Calculated properties

ZnCo4S5 (I-4m2)
functional: r2SCAN meta-GGA
heat of formation: -0.6 eV per atom

LaMo2Al20 (Fd-3m)
functional: r2SCAN meta-GGA
heat of formation: -0.2 eV per atom

Sr2SeO5 (C2/m), without spin polarization
functional: r2SCAN meta-GGA
heat of formation: -2.0 eV per atom

FePd2 (Pnma)
functional: r2SCAN meta-GGA
heat of formation: -0.2 eV per atom

Sr2MgAlN3 (P-1)
functional: r2SCAN meta-GGA
heat of formation: -1.1 eV per atom

YHfGe2N5 (Cmcm)
functional: r2SCAN meta-GGA
heat of formation: -0.8 eV per atom

palladium monocarbide (PdC) (P3)
functional: r2SCAN+rVV10
heat of formation: 0.1 eV per atom

GaGePo (R-3m)
functional: r2SCAN+rVV10
heat of formation: -0.2 eV per atom

SrAg3GaSe4 (Pnma)
functional: r2SCAN meta-GGA
heat of formation: -0.8 eV per atom

YAg3PdO4 (R3)
functional: r2SCAN+rVV10
heat of formation: -1.3 eV per atom

In2Hf2(Se2)(P2Se6)Se4 (P-1)
functional: r2SCAN+rVV10
heat of formation: -0.7 eV per atom

trisodium orthoborate (Na3BO3) (P63/m)
functional: r2SCAN meta-GGA
heat of formation: -2.1 eV per atom

MnZr3N5 (P21/m)
functional: r2SCAN meta-GGA
heat of formation: -1.5 eV per atom

Ag2HfGeO5 (P21/c)
functional: r2SCAN meta-GGA
heat of formation: -1.9 eV per atom

Na3PbSe (R-3m)
functional: r2SCANh
heat of formation: -0.8 eV per atom

Zr2PtSb4 (Pm)
functional: r2SCAN+rVV10
heat of formation: -0.7 eV per atom

Y2Pt2Te5 (R-3)
functional: r2SCAN+rVV10
heat of formation: -1.0 eV per atom

InGaO (Pbca)
functional: r2SCAN meta-GGA
heat of formation: -1.1 eV per atom

BaYGe2 (Pmmn)
functional: r2SCAN meta-GGA
heat of formation: -0.6 eV per atom

NaRuAlH6 (F-43m)
functional: r2SCAN meta-GGA
heat of formation: -0.2 eV per atom

Fe3As4 (C2/m)
functional: r2SCAN+rVV10
heat of formation: -0.1 eV per atom

BaMn2O6 (P4/mmm)
functional: r2SCAN meta-GGA
heat of formation: -1.7 eV per atom

W2NiCu (P-3)
functional: r2SCAN meta-GGA
heat of formation: 0.0 eV per atom

CuCo3O4 (I-42m)
functional: r2SCAN+U
heat of formation: -1.1 eV per atom